DFT results

formula  case  functional  remark  formation energy at the most stable site (charge +1) [eV]  formation energy at the most stable site (charge -1, counting only the hydride at -1) [eV]
H interstitial in low-density amorphous InGaZnO<sub>4</sub> (5.53 g/cm³)  number of atoms: 168, sample index: 1, Fermi level: CBM, reference: ½H<sub>2</sub>  HSE06 (relaxed in HSE06)  a learned potential made the glass; not checked against measurements  -0.81  0.68